ordered Sn$_{0.5}$Ge$_{0.5}$S$_{0.25}$Se$_{0.75}$ (No. 6) by PBE -> directional harmonic mean hole mass ⟨1/m$_{h}$*⟩⁻¹ 0.444 m_0
corundum-type Ga$_{2}$O$_{3}$, -2.4% uniaxial strain along [11-20] by GFN1-xTB (tight binding) -> ΔE vs. the undeformed cell 1.962 meV atom⁻¹, applied uniaxial stress (σ > 0 for tension) -2.211 GPa
ordered Mg$_{0.5}$Zn$_{0.5}$SiN$_{2}$ (No. 7), +1.2% uniaxial strain along [010] by PBEsol -> longest N–X distance (X = first-shell neighbor) 1.776 Å, average Poisson strain -0.303 %
chalcopyrite AlCuS$_{2}$ by PW91 -> calculated band gap 1.7 eV [measured: band gap 3.6 eV (chalcopyrite)]
FeTe, sheet by PBEsol -> magnetic moment 0.9 μ_B/atom
NaLi5Sb2 (P3m1) by PET-OMat-S+D3(BJ) (machine-learned potential) -> elastic stiffness c44 15.27 GPa, Poisson's ratio ν$_{H}$ in the Hill approximation 0.188, polycrystalline longitudinal sound velocity 4.358 km s⁻¹, shear sound speed (polycrystalline) 2.702 km s⁻¹, Debye temperature derived from elastic moduli 327.6 K
SnZrBa$_{2}$O$_{6}$ (No. 123), +2.4% biaxial strain in the (001) plane by MACE-MPA-0 (machine-learned potential) -> atomic volume 16 Å³ per atom
CaCu5-type LaCo5 (P6/mmm), +0.5% uniaxial strain along [1-100] by PBEsol -> unit-cell edge length a 4.961 Å, cell parameter along the c axis 3.932 Å, mass density 8.626 g/cc, mean nearest-neighbour distance 2.500 Å, d$_{min}$(Co–first shell) 2.426 Å, longest Co–X distance (X = first-shell neighbor) 2.480 Å [measured: unstrained LaCo5 (CaCu5 type, P6/mmm): a = 5.1, c = 3.968 Å; unstrained LaCo5 (P6/mmm): density 8.03 g/cm³ (approximate)]